Calculations on Ga3AlN2P2 (space group No. 156) with DFT (PBE) yield a calculated band-gap energy of 0.0 eV. Calculations on a sheet of Mo2ReS3Se3 (space group Cm) (2 layers) with vdW-DF2 (remark: doubtful: the average over energy may be far from the value at the Fermi level itself, and can even change the other way) yield a N(E) within ~0.2 eV of EF of 0.571 states/eV per atom. Calculations on B substituting for Si (site 1 of 3) in GeSi5 (space group I-4m2) (1 in 25) with SevenNet-0 (machine-learned potential) yield a substitutional energy of 0.8 eV. Calculations on a 2D sheet of MoSSe (space group No. 6) (number of layers: 1) with PBE+D3(BJ) yield a cleavage energy of 0.6 J m⁻². Calculations on SnPb3I8 (space group No. 10) with DFT (LDA) yield an effective mass of electrons of 0.31 m_e. With DFT (PBE), we obtain for wolframite-type InVO4 (space group P2/c) a minimum nearest-neighbour distance of 1.750 Å. With MACE-MPA-0+D3(BJ) (machine-learned potential), we obtain for the (11-20) face of ZnCdMg2O4 (space group No. 156) (5.0 Å thin film) a surface formation energy of 1.3 J m⁻². Calculations on Al2Ga4N5P (space group No. 156) with DFT (r2SCAN) yield a N(E) within ~0.4 eV of EF of 0.043 states/eV per atom.